* NaIH6 (space group R-3m): PBEsol+SOC frequency of the lowest Γ-point optical mode (negative values denote imaginary frequencies) -41.35 cm⁻¹
* LaRu2Sb2 (space group I4/mmm): HSE06 hybrid DFT enthalpy of formation -0.72 eV atom⁻¹
* cubic Mn2RhIn (space group F-43m, No. 216): HSE06 hybrid DFT (remark: not the ground state) elastic modulus C44 90.21 GPa, largest on-site spin moment 4.307 μ_B, Voigt-Reuss-Hill Poisson ratio ν_VRH 0.357
* hexagonal ordered ScTe0.5Se0.5 (space group P-6m2, No. 187): rSCAN enthalpy of formation -1.57 eV atom⁻¹